[r²SCAN ΔSCF] amorphous-phase In2O3, O atom (of those within 4 Å) whose 1s level changes most at interstitial H (charge -1) (remark: not checked against measurements; a learned potential made the glass; without the cell's charged background, about 0.2 eV higher per unit of positive charge; some sites aren't minima in HSE06; some sites include a lasting rearrangement of the glass; most sites probably have a lower form): mean O 1s core-level binding-energy shift over 28 sites (relative to the O mean in the defect-free film) = -0.30 eV, E_b(O 1s, lowest of 28 sites) − E_b(O 1s, defect-free film mean) = -0.85 eV, O 1s chemical shift with respect to the average O 1s binding energy in the defect-free film, highest of 28 sites = 0.35 eV, average O 1s binding energy shift of the 10 O atoms coordinated by 3 In, with respect to the O average in the defect-free film = -0.53 eV, average O 1s binding energy shift of the 18 O atoms coordinated by 4 In, with respect to the O average in the defect-free film = -0.18 eV